Simulation summary

HSE06 predicts that C interstitial defect in the vicinity of the nitrided SiO2/4H-SiC{0001} polar-face interface (0.6 Å into the amorphous SiO2 from interface 2, the C face, (000-1), of 4H-SiC against nitrided SiO2, bonded to 2 C at charge +2, bonded to 1 C + 3 Si at charge -2) (remark: one site in one model; one charge is only metastable; includes a wider rearrangement of the stack; its rebonding leaves an atom further out short of a bond; the defect moves or rebonds away from this site; not converged with the cell's size; its depth differs with its charge; this method missed its lab check; includes rebonding) has a vertical (-1 → 0) level relative to the valence band maximum of 4H-SiC of 2.10 eV, a structural relaxation energy after vertical charging, q = -1 to q = 0 of 1.84 eV and a mass-weighted structural difference between the equilibrium geometries in charge states 0 and -1 of 18.6 amu^½ Å.
rev-vdW-DF2//r2SCAN+rVV10 gives the reaction Hf(HCOO)3* + F* → Hf vacancy + HfF(HCOO)3(g) at a top Hf atom (originally bonded to 6 F) on HfOF2 in amorphous form (1.39 nm² cell) (remark: not checked against measurements; one site of one small amorphous model) an E_des of the etch product of 3.29 eV.
HSE06 on r2SCAN geometries predicts that an O atom (bonded to 2 Ga and 1 Zn; 3.44 Å from the defect) at interstitial H (charge -1; as H on metal; nearest metals Zn at 1.6 Å, Ga at 1.8 Å, Ga at 2.9 Å, Zn at 3.1 Å and Zn at 3.2 Å) in amorphous Ga-Zn-O with Ga:Zn = 2:1 (remark: such values missed their lab check; a learned potential made the glass; usually not the lowest form at this charge) has a C_Q (e²qQ/h) of ¹⁷O of 6.24 MHz.
PBEsol on r2SCAN+rVV10 geometries predicts that brookite TiO2(210) (Pbca, free-standing slab, 4 cation layers) (indexed on a 9.2 × 5.4 × 5.1 Å cell, with 4 HF taken up on each face per 73 Å² cell) (remark: not checked against measurements) has an E_surf (mean of both faces, relative to the crystal and free HF at 0 K) of -0.46 J m⁻² and an adsorption energy per HF relative to the bare film (negative if favorable) of -1.423 eV.